Relaxed structures from a DFT study of V on C's site at the intrinsic stacking fault on (111) in C (Fd-3m)

They can include metastable forms, forms that only their symmetry keeps from distorting, and reference structures, such as a clean host or a free molecule. Many lattices were held, and may come from another functional. Learned potentials proposed many of the starting structures, and made any amorphous part.

A periodic cell with the fault and a point defect at one site (263 C and 1 V atoms, charge +1), relaxed in r2SCAN:
264
Lattice="7.5537 -4.3611 0 0 8.7223 0 0 0 22.6721" pbc="T T T"
C 6.249 -2.173 1.519
C 2.518 -0.3 1.513
C 0 -0.001 1.515
C 5.036 -0.001 1.515
C 7.524 0.035 1.519
V 2.518 1.453 1.497
C 6.341 2.188 1.519
C 1 2.33 1.513
C 4.037 2.33 1.513
C 2.518 4.36 1.515
C 5.066 4.396 1.519
C 1.243 6.497 1.519
C 3.793 6.497 1.519
C 5.036 -2.908 2.036
C 7.484 -2.896 2.044
C 3.801 -0.794 2.044
C 6.282 -0.72 2.037
C 5.106 1.465 2.044
C 6.308 3.641 2.037
C 1.214 3.688 2.044
C 3.823 3.688 2.044
C 0 5.814 2.036
C 2.518 5.799 2.036
C 1.235 7.928 2.044
C 5.036 -2.908 3.584
C 7.541 -2.905 3.583
C 3.781 -0.74 3.583
C 6.29 -0.725 3.582
C 2.518 1.453 3.571
C 5.049 1.456 3.583
C 1.25 3.643 3.583
C 3.786 3.643 3.583
C 6.3 3.636 3.582
C 0 5.814 3.583
C 2.518 5.808 3.582
C 1.255 7.982 3.583
C 5.037 -1.457 4.099
C 7.549 -1.452 4.095
C 1.259 0.726 4.073
C 3.777 0.726 4.073
C 6.298 0.726 4.099
C 2.518 2.907 4.073
C 5.04 2.909 4.095
C 7.553 2.904 4.099
C 1.257 5.089 4.099
C 3.779 5.089 4.099
C 6.292 5.088 4.099
C 2.518 7.262 4.095
C 5.037 -1.455 5.638
C 7.553 -1.454 5.636
C 1.257 0.725 5.627
C 3.779 0.725 5.627
C 6.296 0.726 5.638
C 2.518 2.909 5.627
C 5.037 2.907 5.635
C 1.259 5.088 5.638
C 3.777 5.088 5.638
C 6.294 5.087 5.638
C -0.001 7.267 5.638
C 2.518 7.266 5.635
C 2.518 0 6.141
C 5.036 -0.001 6.148
C 1.26 2.179 6.141
C 3.776 2.179 6.141
C 2.518 4.361 6.148
C 0 8.721 6.148
C 3.777 -2.181 6.151
C 6.295 -2.181 6.151
C 6.295 2.18 6.151
C 0 4.36 6.151
C 5.036 4.36 6.15
C 1.259 6.541 6.151
C 3.777 -2.181 7.69
C 6.295 -2.181 7.69
C 0.001 0 7.689
C 2.518 0 7.686
C 5.036 0 7.689
C 1.26 2.18 7.686
C 3.776 2.18 7.686
C 6.295 2.18 7.69
C 0 4.36 7.69
C 2.518 4.36 7.689
C 5.036 4.36 7.69
C 1.259 6.541 7.69
C 5.036 -2.908 8.203
C 1.26 -0.727 8.202
C 3.777 -0.727 8.202
C 6.295 -0.727 8.203
C 0.001 1.453 8.202
C 2.518 1.453 8.2
C 5.035 1.453 8.202
C 1.259 3.633 8.202
C 3.777 3.633 8.202
C 6.295 3.634 8.203
C 0 5.814 8.203
C 2.518 5.814 8.203
C 5.036 -2.908 9.742
C 1.26 -0.727 9.741
C 3.777 -0.727 9.742
C 6.295 -0.727 9.742
C 0.001 1.453 9.742
C 2.518 1.453 9.741
C 5.036 1.453 9.742
C 1.259 3.633 9.742
C 3.777 3.633 9.742
C 6.295 3.634 9.742
C 0 5.814 9.742
C 2.518 5.814 9.742
C 6.295 -3.635 10.259
C 2.518 -1.454 10.259
C 5.036 -1.454 10.259
C 1.259 0.726 10.259
C 3.777 0.726 10.259
C 6.295 0.726 10.259
C 0.001 2.907 10.259
C 2.518 2.907 10.259
C 5.036 2.907 10.259
C 1.259 5.087 10.259
C 3.777 5.087 10.259
C 0 7.268 10.259
C 6.295 -3.635 11.822
C 2.518 -1.454 11.822
C 5.036 -1.454 11.822
C 1.26 0.727 11.821
C 3.777 0.727 11.821
C 6.295 0.727 11.822
C 0 2.907 11.822
C 2.518 2.907 11.821
C 5.036 2.907 11.822
C 1.259 5.088 11.822
C 3.777 5.087 11.822
C 0 7.268 11.822
C 5.036 -2.908 12.343
C 1.259 -0.727 12.343
C 3.777 -0.727 12.342
C 6.295 -0.727 12.343
C 0.001 1.453 12.342
C 2.518 1.453 12.342
C 5.036 1.453 12.342
C 1.259 3.634 12.342
C 3.777 3.634 12.343
C 6.295 3.634 12.343
C 0 5.815 12.343
C 2.518 5.814 12.343
C 5.036 -2.907 13.905
C 1.259 -0.727 13.905
C 3.777 -0.727 13.905
C 6.295 -0.727 13.905
C 0 1.454 13.905
C 2.518 1.454 13.905
C 5.036 1.454 13.905
C 1.259 3.634 13.905
C 3.777 3.634 13.905
C 6.295 3.634 13.905
C 0 5.815 13.905
C 2.518 5.815 13.905
C 6.295 -3.634 14.422
C 2.518 -1.454 14.422
C 5.036 -1.454 14.422
C 1.26 0.727 14.422
C 3.777 0.727 14.422
C 6.295 0.727 14.422
C 0.001 2.907 14.422
C 2.518 2.907 14.422
C 5.036 2.907 14.422
C 1.259 5.088 14.422
C 3.777 5.088 14.422
C 0 7.269 14.422
C 6.295 -3.634 15.961
C 2.518 -1.454 15.961
C 5.036 -1.454 15.961
C 1.259 0.727 15.961
C 3.777 0.727 15.961
C 6.295 0.727 15.961
C 0 2.907 15.961
C 2.518 2.907 15.961
C 5.036 2.907 15.961
C 1.259 5.088 15.961
C 3.777 5.088 15.961
C 0 7.269 15.961
C 3.777 -2.181 16.474
C 6.295 -2.181 16.474
C 0.001 0 16.474
C 2.518 0 16.474
C 5.036 0 16.474
C 1.26 2.18 16.475
C 3.777 2.18 16.475
C 6.295 2.18 16.475
C 0.001 4.361 16.474
C 2.518 4.361 16.474
C 5.036 4.361 16.474
C 1.259 6.542 16.474
C 3.777 -2.181 18.015
C 6.295 -2.18 18.015
C 0.001 0 18.014
C 2.518 0 18.016
C 5.035 0 18.014
C 1.259 2.18 18.016
C 3.777 2.18 18.016
C 6.295 2.181 18.015
C 0 4.361 18.015
C 2.518 4.36 18.014
C 5.036 4.361 18.015
C 1.259 6.541 18.015
C 5.036 -2.908 18.528
C 1.259 -0.727 18.528
C 3.777 -0.727 18.528
C 6.293 -0.726 18.526
C 0.001 1.454 18.528
C 2.518 1.454 18.53
C 5.036 1.454 18.528
C 1.259 3.634 18.528
C 3.777 3.634 18.528
C 6.297 3.635 18.526
C 0 5.815 18.528
C 2.518 5.813 18.526
C 5.036 -2.908 20.068
C 7.552 -2.906 20.069
C 3.777 -0.73 20.069
C 6.29 -0.724 20.065
C 2.518 1.453 20.074
C 5.038 1.455 20.069
C 1.257 3.635 20.07
C 3.779 3.635 20.069
C 6.3 3.637 20.065
C 0 5.815 20.068
C 2.518 5.809 20.065
C 1.26 7.993 20.069
C 6.296 -3.633 20.582
C 5.034 -1.454 20.582
C 7.546 -1.45 20.576
C 1.259 0.726 20.584
C 3.778 0.726 20.584
C 6.294 0.728 20.582
C 2.518 2.908 20.583
C 5.044 2.912 20.576
C 1.258 5.086 20.582
C 3.778 5.086 20.582
C 0.002 7.268 20.582
C 2.518 7.259 20.576
C 6.295 -3.63 22.123
C 5.032 -1.457 22.123
C 7.525 -1.438 22.112
C 1.242 0.716 22.13
C 3.794 0.716 22.13
C 6.295 0.732 22.123
C 2.518 2.927 22.13
C 5.065 2.924 22.112
C 1.255 5.085 22.123
C 3.782 5.085 22.123
C 2.518 7.235 22.112
C 0.005 7.265 22.123
C 6.28 -2.178 22.642
C 2.518 -0.05 22.626
C 5.042 -0.004 22.646
C 7.544 0.011 22.642
C 1.216 2.205 22.626
C 3.82 2.205 22.626
C 6.309 2.183 22.642
C 2.518 4.368 22.646
C 5.046 4.372 22.642
C 7.548 4.357 22.646
C 1.254 6.527 22.642
C 3.782 6.527 22.642

A periodic cell with the fault and a point defect at one site (263 C and 1 V atoms, charge +1), relaxed in r2SCAN:
264
Lattice="7.5537 -4.3611 0 0 8.7223 0 0 0 22.6721" pbc="T T T"
C 2.438 -0.253 1.366
C 3.954 2.374 1.366
C 6.306 -2.179 1.511
C 5.044 -0.006 1.487
C 1.266 2.175 1.512
C 6.324 2.188 1.497
C 0.003 4.348 1.511
C 2.521 4.364 1.505
C 5.064 4.399 1.505
C 7.552 4.355 1.505
C 1.238 6.496 1.505
C 3.784 6.51 1.497
C 5.054 -2.897 2.025
C 3.778 -0.776 2.007
C 6.302 -0.732 2.027
C 0.019 1.447 2.034
C 7.553 1.431 2.025
C 5.077 1.475 2.007
C 1.272 3.619 2.034
C 6.301 3.643 2.025
C 3.808 3.696 2.013
C 2.512 5.802 2.025
C 1.22 7.935 2.013
V 2.955 1.2 2.209
C 5.029 -2.902 3.575
C 7.538 -2.904 3.586
C 3.756 -0.738 3.584
C 6.285 -0.723 3.574
C 5.033 1.475 3.584
C 7.544 1.454 3.575
C 1.247 3.644 3.586
C 3.775 3.642 3.581
C 6.291 3.642 3.574
C 2.508 5.812 3.575
C 1.25 7.99 3.581
C 2.427 1.504 3.861
C 5.029 -1.45 4.094
C 7.542 -1.449 4.097
C 3.768 0.73 4.145
C 6.287 0.729 4.094
C 5.03 2.921 4.097
C 7.543 2.909 4.095
C 1.247 5.093 4.096
C 3.769 5.094 4.095
C 6.283 5.094 4.096
C 2.502 7.264 4.097
C 1.209 0.721 4.157
C 2.496 2.951 4.157
C 5.023 -1.448 5.64
C 7.539 -1.447 5.643
C 6.282 0.732 5.64
C 5.026 2.916 5.644
C 7.54 2.91 5.643
C 1.246 5.097 5.644
C 3.766 5.096 5.643
C 6.28 5.092 5.644
C 2.505 7.271 5.644
C 1.22 0.718 5.685
C 3.768 0.731 5.676
C 2.505 2.944 5.685
C 3.766 -2.175 6.155
C 6.282 -2.175 6.155
C 2.499 -0.001 6.17
C 5.029 0.003 6.164
C 7.542 0.006 6.155
C 1.24 2.19 6.173
C 3.767 2.195 6.17
C 6.283 2.185 6.155
C 2.506 4.382 6.176
C 5.023 4.368 6.157
C 7.528 4.359 6.176
C 1.245 6.547 6.157
C 3.767 -2.175 7.698
C 6.283 -2.176 7.697
C 2.506 0.002 7.705
C 5.028 0.003 7.703
C 7.543 0.006 7.697
C 1.245 2.187 7.706
C 3.768 2.188 7.705
C 6.284 2.184 7.698
C 2.507 4.375 7.708
C 5.025 4.366 7.699
C 7.535 4.361 7.708
C 1.248 6.547 7.699
C 7.54 -2.904 8.215
C 3.768 -0.724 8.213
C 6.286 -0.723 8.212
C 2.507 1.459 8.214
C 5.027 1.458 8.214
C 7.543 1.458 8.211
C 1.248 3.642 8.215
C 3.767 3.642 8.215
C 6.281 3.637 8.216
C 2.508 5.823 8.216
C 5.026 5.82 8.211
C 1.246 7.998 8.215
C 6.287 -0.724 9.749
C 7.546 1.457 9.749
C 5.028 5.819 9.749
C 7.544 -2.904 9.751
C 3.769 -0.724 9.75
C 2.51 1.457 9.75
C 5.028 1.457 9.75
C 1.25 3.639 9.751
C 3.769 3.639 9.751
C 6.284 3.636 9.751
C 2.51 5.821 9.751
C 1.25 7.998 9.751
C 2.51 -1.45 10.268
C 5.029 -1.451 10.266
C 7.546 -1.451 10.267
C 1.251 0.73 10.266
C 3.77 0.73 10.266
C 6.288 0.73 10.266
C 2.51 2.911 10.266
C 5.028 2.91 10.268
C 7.545 2.91 10.266
C 1.251 5.092 10.266
C 3.769 5.092 10.266
C 6.286 5.091 10.266
C 2.513 -1.452 11.826
C 5.031 -1.452 11.825
C 7.549 -1.452 11.826
C 1.254 0.729 11.826
C 3.772 0.728 11.826
C 6.29 0.728 11.826
C 2.513 2.909 11.826
C 5.031 2.908 11.826
C 7.549 2.909 11.826
C 1.254 5.09 11.826
C 3.772 5.09 11.826
C 6.29 5.089 11.826
C 5.032 -2.906 12.346
C 7.549 -2.906 12.345
C 3.773 -0.726 12.346
C 6.291 -0.726 12.346
C 2.514 1.455 12.345
C 5.032 1.454 12.346
C 7.55 1.455 12.346
C 1.255 3.636 12.346
C 3.773 3.636 12.346
C 6.29 3.635 12.346
C 2.514 5.816 12.346
C 1.255 7.997 12.346
C 5.035 -2.907 13.905
C 7.552 -2.907 13.905
C 1.258 -0.727 13.905
C 3.776 -0.727 13.905
C 6.293 -0.727 13.905
C 2.517 1.453 13.905
C 5.034 1.453 13.905
C 7.552 1.454 13.905
C 1.258 3.634 13.905
C 3.776 3.634 13.905
C 6.293 3.634 13.905
C 2.517 5.815 13.905
C 6.294 -3.635 14.421
C 5.035 -1.454 14.421
C 1.258 0.727 14.421
C 3.776 0.726 14.421
C 6.294 0.726 14.421
C -0.001 2.907 14.421
C 2.517 2.906 14.421
C 5.035 2.907 14.421
C 1.258 5.087 14.421
C 3.776 5.087 14.421
C -0.001 7.268 14.421
C 2.517 7.268 14.421
C 6.297 -3.636 15.957
C 5.037 -1.456 15.957
C 1.261 0.725 15.957
C 3.779 0.725 15.958
C 6.296 0.725 15.957
C 0.002 2.905 15.957
C 2.519 2.905 15.957
C 5.037 2.906 15.958
C 1.26 5.086 15.957
C 3.778 5.086 15.957
C 0.002 7.267 15.957
C 2.52 7.266 15.958
C 6.297 -2.183 16.47
C 0.003 -0.002 16.468
C 2.521 -0.002 16.469
C 5.039 -0.003 16.469
C 1.261 2.178 16.469
C 3.779 2.178 16.469
C 6.297 2.178 16.469
C 0.002 4.358 16.469
C 2.52 4.358 16.468
C 5.038 4.359 16.469
C 1.261 6.539 16.469
C 3.779 6.539 16.469
C 6.3 -2.184 18.007
C 0.006 -0.003 18.003
C 2.523 -0.004 18.007
C 5.041 -0.005 18.007
C 1.264 2.176 18.007
C 3.782 2.176 18.007
C 6.3 2.177 18.006
C 0.004 4.357 18.007
C 2.522 4.355 18.003
C 5.042 4.358 18.005
C 1.263 6.536 18.006
C 3.782 6.536 18.006
C 5.042 -2.912 18.519
C 3.783 -0.732 18.518
C 6.301 -0.732 18.52
C 0.006 1.45 18.518
C 2.523 1.449 18.52
C 5.042 1.449 18.518
C 1.264 3.629 18.518
C 3.783 3.63 18.516
C 6.304 3.633 18.514
C 0.005 5.81 18.519
C 2.523 5.806 18.514
C 1.264 7.99 18.516
C 6.309 3.634 20.048
C 2.524 5.8 20.048
C 5.044 -2.913 20.058
C 3.785 -0.736 20.055
C 6.303 -0.733 20.061
C 0.007 1.449 20.057
C 2.524 1.449 20.059
C 5.047 1.449 20.055
C 1.265 3.628 20.057
C 3.787 3.63 20.053
C 0.007 5.808 20.058
C 1.266 7.987 20.053
C 6.305 -3.637 20.569
C 5.045 -1.46 20.572
C 1.264 0.72 20.568
C 3.785 0.721 20.568
C 6.304 0.72 20.572
C 0.009 2.9 20.574
C 2.525 2.904 20.568
C 5.057 2.91 20.551
C 1.265 5.078 20.57
C 3.785 5.08 20.568
C 2.525 7.246 20.551
C 0.009 7.263 20.567
C 6.307 -3.634 22.112
C 5.046 -1.463 22.114
C 1.261 0.715 22.106
C 3.789 0.718 22.109
C 6.307 0.72 22.114
C 0.013 2.898 22.118
C 2.528 2.909 22.106
C 5.07 2.919 22.073
C 1.263 5.075 22.112
C 3.787 5.08 22.11
C 2.523 7.231 22.073
C 0.011 7.262 22.11
C 6.309 -2.184 22.634
C 2.511 -0.05 22.573
C 5.044 -0.006 22.622
C 1.28 2.167 22.641
C 3.815 2.209 22.573
C 6.311 2.178 22.619
C 0.009 4.348 22.635
C 2.524 4.357 22.63
C 5.053 4.368 22.622
C 1.26 6.521 22.622
C 3.786 6.527 22.619
C 0.005 8.716 22.629

A periodic cell with the fault and a point defect at one site (263 C and 1 V atoms, charge +1), relaxed in r2SCAN:
264
Lattice="7.5537 -4.3611 0 0 8.7223 0 0 0 22.6721" pbc="T T T"
C 2.517 -0.237 1.42
C 1.054 2.297 1.42
C 3.98 2.297 1.42
C 6.262 -2.176 1.507
C 5.038 -0.003 1.501
C 7.532 0.023 1.507
C 6.325 2.185 1.507
C 2.517 4.364 1.502
C 5.055 4.384 1.507
C 7.549 4.358 1.501
C 1.247 6.51 1.507
C 3.787 6.511 1.507
C 7.509 -2.902 2.022
C 3.792 -0.77 2.022
C 6.287 -0.724 2.027
V 2.517 1.452 2.044
C 5.079 1.459 2.022
C 7.553 1.452 2.026
C 6.301 3.637 2.027
C 1.23 3.668 2.022
C 3.804 3.668 2.022
C 2.517 5.805 2.027
C 5.035 5.814 2.026
C 1.242 7.953 2.022
C 7.545 -2.902 3.583
C 3.775 -0.738 3.583
C 6.289 -0.725 3.575
C 5.043 1.459 3.583
C 1.249 3.637 3.583
C 3.785 3.637 3.583
C 6.298 3.636 3.576
C -0.001 5.814 3.577
C 2.517 5.808 3.576
C 5.035 5.814 3.577
C 1.259 7.984 3.583
C 2.517 1.453 3.842
C 5.036 -1.457 4.095
C 7.548 -1.452 4.095
C 1.238 0.714 4.138
C 3.797 0.714 4.139
C 6.296 0.726 4.095
C 2.517 2.93 4.139
C 5.04 2.909 4.095
C 7.552 2.905 4.095
C 1.257 5.088 4.095
C 3.778 5.088 4.095
C 6.292 5.087 4.095
C 2.517 7.261 4.096
C 5.036 -1.456 5.642
C 7.551 -1.453 5.641
C 6.296 0.725 5.642
C 5.038 2.908 5.641
C 7.552 2.905 5.642
C 1.258 5.089 5.642
C 3.777 5.089 5.641
C 6.292 5.086 5.642
C 2.517 7.265 5.641
C 1.24 0.715 5.673
C 3.794 0.715 5.673
C 2.517 2.928 5.673
C 6.293 -2.182 6.154
C 2.517 -0.007 6.165
C 5.045 -0.007 6.169
C 1.253 2.182 6.165
C 3.781 2.183 6.165
C 6.295 2.179 6.154
C 0 4.361 6.154
C 2.517 4.372 6.169
C 5.035 4.361 6.154
C 7.543 4.354 6.169
C 1.257 6.541 6.154
C 3.777 6.54 6.154
C 6.294 -2.182 7.696
C 2.517 -0.004 7.701
C 5.04 -0.004 7.703
C 1.256 2.181 7.701
C 3.779 2.181 7.701
C 6.294 2.179 7.696
C 0 4.36 7.696
C 2.517 4.366 7.703
C 5.035 4.36 7.696
C 7.548 4.357 7.703
C 1.258 6.541 7.696
C 3.777 6.541 7.696
C 7.551 -2.909 8.212
C 3.778 -0.729 8.212
C 6.296 -0.729 8.213
C 2.517 1.453 8.21
C 5.037 1.452 8.212
C 1.258 3.635 8.212
C 3.777 3.635 8.212
C 6.292 3.632 8.212
C -0.001 5.814 8.209
C 2.517 5.817 8.213
C 5.035 5.814 8.209
C 1.257 7.993 8.212
C 7.553 -2.908 9.748
C 3.777 -0.728 9.748
C 6.296 -0.729 9.749
C 2.518 1.453 9.748
C 5.036 1.453 9.749
C 1.258 3.634 9.748
C 3.777 3.634 9.749
C 6.293 3.633 9.749
C 0 5.814 9.747
C 2.517 5.815 9.749
C 5.035 5.814 9.747
C 1.258 7.994 9.749
C 5.036 -1.455 10.264
C 1.258 0.726 10.264
C 3.777 0.726 10.264
C 6.295 0.726 10.264
C 0 2.906 10.265
C 2.517 2.907 10.264
C 5.035 2.906 10.265
C 7.553 2.906 10.264
C 1.258 5.088 10.264
C 3.776 5.088 10.264
C 6.294 5.087 10.264
C 2.517 7.268 10.265
C 5.036 -1.455 11.824
C 1.258 0.726 11.824
C 3.776 0.726 11.824
C 6.294 0.726 11.824
C 0 2.906 11.825
C 2.517 2.907 11.824
C 5.035 2.907 11.825
C 7.553 2.906 11.824
C 1.258 5.087 11.824
C 3.776 5.087 11.824
C 6.294 5.087 11.824
C 2.517 7.268 11.825
C 3.776 -0.728 12.344
C 6.294 -0.728 12.344
C 0 1.453 12.344
C 2.518 1.453 12.344
C 5.035 1.453 12.344
C 1.259 3.633 12.344
C 3.776 3.633 12.344
C 6.294 3.633 12.344
C 0 5.814 12.344
C 2.517 5.814 12.345
C 5.035 5.814 12.344
C 1.258 7.994 12.344
C 3.776 -0.728 13.904
C 6.294 -0.728 13.904
C 0 1.453 13.904
C 2.517 1.453 13.903
C 5.035 1.453 13.904
C 1.258 3.633 13.904
C 3.776 3.634 13.904
C 6.294 3.633 13.904
C -0.001 5.814 13.904
C 2.517 5.814 13.904
C 5.035 5.814 13.904
C 1.258 7.995 13.904
C 5.035 -1.454 14.42
C 1.259 0.726 14.42
C 3.776 0.726 14.42
C 6.294 0.726 14.42
C 0 2.907 14.42
C 2.517 2.906 14.42
C 5.035 2.907 14.42
C 1.258 5.087 14.42
C 3.776 5.087 14.42
C 6.294 5.087 14.42
C -0.001 7.268 14.42
C 2.517 7.268 14.42
C 5.035 -1.455 15.956
C 1.259 0.726 15.956
C 3.776 0.726 15.956
C 6.294 0.726 15.956
C -0.001 2.907 15.957
C 2.517 2.906 15.956
C 5.035 2.907 15.957
C 1.258 5.087 15.956
C 3.776 5.087 15.956
C 6.294 5.087 15.956
C -0.001 7.268 15.956
C 2.517 7.268 15.957
C 6.294 -2.181 16.468
C 0 0 16.467
C 2.517 -0.001 16.469
C 5.034 -0.001 16.467
C 7.553 -0.001 16.468
C 1.258 2.18 16.469
C 3.776 2.18 16.469
C 6.294 2.18 16.468
C 2.517 4.36 16.468
C 5.035 4.36 16.468
C 1.258 6.541 16.468
C 3.776 6.541 16.468
C 6.293 -2.181 18.006
C 0 0 18.004
C 2.517 -0.001 18.007
C 5.034 0 18.004
C 7.552 0 18.006
C 1.258 2.18 18.007
C 3.776 2.18 18.007
C 6.295 2.18 18.006
C 2.517 4.359 18.004
C 5.036 4.361 18.006
C 1.258 6.54 18.006
C 3.776 6.54 18.006
C 7.553 -2.908 18.517
C 3.776 -0.728 18.517
C 6.291 -0.726 18.515
C 2.517 1.453 18.52
C 5.035 1.453 18.517
C 1.258 3.634 18.517
C 3.776 3.634 18.517
C 6.297 3.635 18.515
C -0.001 5.814 18.519
C 2.517 5.811 18.516
C 5.035 5.814 18.519
C 1.258 7.994 18.517
C 7.551 -2.907 20.055
C 3.776 -0.731 20.055
C 6.289 -0.725 20.051
C 2.517 1.453 20.061
C 5.037 1.454 20.055
C 1.256 3.634 20.055
C 3.778 3.634 20.055
C 6.299 3.636 20.051
C -0.001 5.814 20.058
C 2.517 5.808 20.051
C 5.035 5.814 20.058
C 1.258 7.992 20.055
C 6.295 -3.634 20.57
C 5.033 -1.455 20.57
C 7.543 -1.449 20.558
C 1.256 0.725 20.57
C 3.778 0.725 20.57
C 6.293 0.727 20.57
C 2.517 2.909 20.57
C 5.045 2.912 20.558
C 1.257 5.085 20.57
C 3.777 5.085 20.57
C 0.001 7.268 20.57
C 2.517 7.256 20.558
C 6.294 -3.632 22.112
C 5.032 -1.456 22.112
C 7.532 -1.443 22.086
C 1.25 0.721 22.109
C 3.784 0.721 22.109
C 6.294 0.729 22.112
C 2.517 2.916 22.109
C 5.056 2.918 22.086
C 1.255 5.085 22.112
C 3.779 5.085 22.112
C 2.517 7.243 22.086
C 0.002 7.266 22.112
C 6.285 -2.179 22.626
C 2.517 -0.034 22.596
C 5.037 -0.002 22.629
C 7.547 0.005 22.626
C 1.23 2.196 22.596
C 3.804 2.196 22.596
C 6.302 2.182 22.626
C 2.517 4.363 22.63
C 5.041 4.366 22.626
C 7.551 4.359 22.629
C 1.256 6.532 22.626
C 3.778 6.532 22.626
